{"formula": "amorphous In2O3 with one O atom replaced by F", "case": "at the oxygen site with four indium nearest neighbours at 2.10, 2.18, 2.21 and 2.22 Å prior to defect formation", "xc": "DD-PBE0", "remark": "a learned potential made the glass; not checked against measurements; one site in one model; one of its charges may have a lower form; includes a lasting rearrangement of the glass", "transition level ε(+/-) measured down from the CBM [eV]": -0.90}
{"formula": "V_O in amorphous Ga-Sn-Zn-O (Ga:Sn:Zn = 1:2:4 at. ratio)", "case": "site average", "xc": "DD-PBE0", "remark": "a learned potential made the glass; not checked against measurements; some of its traps are shallow in r2SCAN, and may ionise in a larger cell", "transition level ε(2+/0) measured down from the CBM [eV]": 0.37, "trap depth below E_C of the (+2/0) level, after any downhill migration hop in each charge state [eV]": 0.36, "E_CBM − E(+2/0) with both charge states at the same site [eV]": 0.59}
{"formula": "H interstitial in amorphous In-Al-Zn-O (In:Al:Zn = 3:1:2)", "case": "154-atom supercell, sample 1", "xc": "HISS", "remark": "a learned potential made the glass; not checked against measurements", "E_CBM − ε(+1/-1) for the lowest-energy site at each q (hydride only at q = -1) [eV]": -0.46, "defect level +1/-1 below E_C (positive = below the CBM), with each charge state at its minimum-energy site [eV]": -0.24}
{"formula": "WO3", "sg": "P21/c", "case": "Sb on W's site", "xc": "HSE06", "remark": "the host's gap is unsure; not checked against measurements", "transition level ε(-/2-) measured down from the CBM [eV]": 0.36}
{"formula": "B-Nb2O5", "sg": "C2/c", "case": "interstitial C", "xc": "DD-RSH-CAM", "remark": "a lower state may be missing; this method missed its lab check", "transition level ε(4+/3+) measured down from the CBM [eV]": 0.97, "transition level ε(3+/0) measured down from the CBM [eV]": 0.58}
{"formula": "trigonal tellurium", "sg": "#152", "case": "Cl_Te", "xc": "DD-RSH-CAM", "remark": "an unsure finite-size correction; spin-orbit coupling matters here, and is left out; a charge may not be stable; this method missed its lab check", "donor ionization energy (+/0) [eV]": 0.13, "transition level ε(0/-) measured down from the CBM [eV]": 0.10}
{"formula": "intact O2 molecule in the interstitial space of amorphous In–Ga–Zn oxide (In/Ga/Zn = 1/3/2)", "case": "void-adjacent site where it sits as triplet O2 in charge state 0, neither O bonded to a metal", "xc": "r²SCAN", "remark": "a learned potential made the glass; not checked against measurements, and a related check on crystals missed; one site in one model", "transition level ε(-/2-) measured down from the CBM [eV]": 0.57}
{"formula": "oxygen interstitial defect in a-In-Ga-O, In/Ga = 1/5", "case": "at a site where it relaxes in charge state 0 to a peroxide ion, with O–Ga bonds of 2.00 and 2.09 Å on one O and 1.87 and 1.99 Å on the other", "xc": "HISS", "remark": "a learned potential made the glass; not checked against measurements, and a related check on crystals missed; one site in one model; includes a lasting rearrangement of the glass", "transition level ε(0/2-) measured down from the CBM [eV]": 1.81, "transition level ε(0/2-) measured from the VBM [eV]": 2.37}
{"formula": "GeSi3", "sg": "#115", "case": "Mg_i, ordered phase of the alloy", "xc": "DD-RSH-CAM", "remark": "a lower state may be missing; a less sure level; may be too deep; this method missed its lab check", "transition level ε(2+/+) measured down from the CBM [eV]": 0.23}
{"formula": "O interstitial in amorphous In-Ga-Zn-O (In:Ga:Zn = 1:4:1)", "case": "where, in charge state 0, a peroxide bond joins an O lying 1.92 and 1.95 Å from two Ga atoms to an O lying 2.03 Å from Ga and 2.06 Å from Zn", "xc": "DD-PBE0", "remark": "a learned potential made the glass; not checked against measurements, and a related check on crystals missed; one site in one model; includes a lasting rearrangement of the glass", "transition level ε(0/2-) measured down from the CBM [eV]": 1.69}
{"formula": "nitrogen incorporated in place of oxygen in an amorphous Ga-Zn-O network (Ga-to-Zn ratio of 1 to 2)", "case": "oxygen site, original nearest neighbors: Ga 1.77 Å, Zn 1.90 Å, Zn 1.96 Å", "xc": "HISS", "remark": "a learned potential made the glass; not checked against measurements, and a related check on crystals missed; a single hole may be bound too weakly; one site in one model", "donor ionization energy (+/0) [eV]": 1.46, "transition level ε(0/-) measured down from the CBM [eV]": 0.94, "transition level ε(+/0) measured from the VBM [eV]": 2.20, "acceptor ionization energy (0/-) [eV]": 2.72}
{"formula": "nitrogen-on-oxygen substitutional defect in amorphous indium-gallium-zinc oxide (In:Ga:Zn molar ratio of 4:1:1)", "case": "at the position of a host O atom formerly bound to In (2.04 Å), In (2.09 Å) and In (2.12 Å)", "xc": "DD-PBE0", "remark": "a learned potential made the glass; not checked against measurements, and a related check on crystals missed; a single hole may be bound too weakly; one site in one model", "donor ionization energy (+/0) [eV]": 0.58, "transition level ε(+/0) measured from the VBM [eV]": 2.45}
{"formula": "O interstitial in low-density amorphous InGaZnO4 (5.53 g/cm³)", "case": "where, in charge state 0, a peroxide bond joins an O lying 1.96 Å from Zn and 2.13 Å from In to an O lying 2.18, 2.24 and 2.33 Å from three In atoms", "xc": "HISS", "remark": "a learned potential made the glass; not checked against measurements, and a related check on crystals missed; one site in one model; includes a lasting rearrangement of the glass", "transition level ε(0/2-) measured down from the CBM [eV]": 1.28, "transition level ε(0/2-) measured from the VBM [eV]": 2.17}
{"formula": "interstitial H in amorphous In-Si oxide (In:Si = 5:1)", "case": "155-atom sample no. 2", "xc": "DD-PBE0", "remark": "a learned potential made the glass; not checked against measurements", "E_CBM − ε(+1/-1) for the lowest-energy site at each q (hydride only at q = -1) [eV]": -0.61, "defect level +1/-1 below E_C (positive = below the CBM), with each charge state at its minimum-energy site [eV]": -0.17}
{"formula": "oxygen interstitial defect in a-Ga-Zn-O, Ga/Zn = 2/1", "case": "site stable as a peroxide ion at charge 0, where one O sits 1.96 Å from Ga and 2.02 Å from Zn and the other 1.98 Å from Zn and 1.98 Å from Ga", "xc": "HSE06", "remark": "a learned potential made the glass; not checked against measurements, and a related check on crystals missed; the RPA puts such levels lower in energy; one site in one model; includes a lasting rearrangement of the glass", "transition level ε(0/2-) measured down from the CBM [eV]": 1.67}
{"formula": "V_O in amorphous In-Hf-Zn-O (In:Hf:Zn = 3:1:2 at. ratio)", "case": "O site with 2 In + 2 Hf neighbours, averaged over 3 sites", "xc": "HSE06", "remark": "a learned potential made the glass; not checked against measurements; the RPA puts such levels lower in energy; some of its traps are shallow in r2SCAN, and may ionise in a larger cell; leaves out sites that trap nothing; at some sites another trap is over 1 eV lower", "trap depth below E_C of the (+2/0) level, after any downhill migration hop in each charge state [eV]": -0.54}
{"formula": "fluorine incorporated in place of oxygen in an amorphous In-Zn-O network (In-to-Zn ratio of 5 to 1)", "case": "at the position of a host O atom formerly bound to In (2.04 Å), In (2.06 Å) and In (2.08 Å)", "xc": "HSE06", "remark": "a learned potential made the glass; not checked against measurements; one site in one model; one of its charges may have a lower form; the ion has left its site, so it's more like an interstitial near a neutral vacancy; it settled at another place or with other bonds; in a larger cell the conduction band may take its electrons", "transition level ε(+/-) measured down from the CBM [eV]": -0.97}
{"formula": "O interstitial in amorphous In-Ga-Zn-O (In:Ga:Zn = 1:2:1)", "case": "at a site where it rests at charge 0 as a peroxide ion, with O bonded to In at 2.11 Å, In at 2.21 Å, and O bonded to Zn at 2.03 Å, Zn at 2.21 Å, In at 2.25 Å", "xc": "HISS", "remark": "a learned potential made the glass; not checked against measurements, and a related check on crystals missed; a single hole may be bound too weakly; one site in one model", "transition level ε(0/-) measured down from the CBM [eV]": 0.29, "transition level ε(-/2-) measured down from the CBM [eV]": 1.96, "acceptor ionization energy (0/-) [eV]": 3.45, "transition level ε(-/2-) measured from the VBM [eV]": 1.78}
{"formula": "O interstitial in amorphous In-Ga-Zn-O (In:Ga:Zn = 2:1:2)", "case": "site that relaxes to a peroxide ion in charge state 0, with one O bonded to Ga at 2.12 Å and In at 2.23 Å and the second O to Ga at 1.94 Å and Zn at 1.97 Å", "xc": "DD-PBE0", "remark": "a learned potential made the glass; not checked against measurements, and a related check on crystals missed; one site in one model", "transition level ε(0/2-) measured down from the CBM [eV]": 1.32, "transition level ε(0/2-) measured from the VBM [eV]": 1.89}
{"formula": "an O vacancy holding one H in amorphous In-Sn oxide (In:Sn = 5:1)", "case": "mean over sites", "xc": "HSE06", "remark": "a learned potential made the glass; not checked against measurements; the RPA puts such levels lower in energy; some of its traps are shallow in r2SCAN, and may ionise in a larger cell; leaves out sites that trap nothing; at some sites another trap is over 1 eV lower", "transition level ε(+/-) measured down from the CBM [eV]": -1.24, "trap depth below E_C of the (+1/-1) level, after any downhill migration hop in each charge state [eV]": -1.44}
{"formula": "fluorine-on-oxygen substitutional defect in amorphous indium-gallium-zinc oxide (In:Ga:Zn molar ratio of 2:3:1)", "case": "local environment of the original O: Ga–O 1.88 and 2.02 Å, Zn–O 2.12 Å, In–O 2.22 Å", "xc": "HISS", "remark": "a learned potential made the glass; not checked against measurements; one site in one model; one of its charges may have a lower form; includes a lasting rearrangement of the glass", "transition level ε(+/-) measured down from the CBM [eV]": -0.85}
{"formula": "hydrogen interstitial defect in a-In-Ge-O, In/Ge = 5/1", "case": "155-atom supercell, sample 4", "xc": "HISS", "remark": "a learned potential made the glass; not checked against measurements", "E_CBM − ε(+1/-1) for the lowest-energy site at each q (hydride only at q = -1) [eV]": -0.73, "defect level +1/-1 below E_C (positive = below the CBM), with each charge state at its minimum-energy site [eV]": -0.29}
{"formula": "chlorine incorporated in place of oxygen in an amorphous Ga-Zn-O network (Ga-to-Zn ratio of 1 to 1)", "case": "at the oxygen site bound to gallium at 1.84 and 1.86 Å and to zinc at 1.94 Å before defect formation", "xc": "r²SCAN", "remark": "a learned potential made the glass; not checked against measurements; one site in one model; one of its charges may have a lower form; includes a lasting rearrangement of the glass", "transition level ε(+/-) measured down from the CBM [eV]": -0.54}
{"formula": "W-substitutional Mg in freestanding ML 2H-WSe2", "xc": "rev-vdW-DF2", "remark": "such values missed their lab check", "transition level ε(-/2-) measured down from the CBM [eV]": -0.12}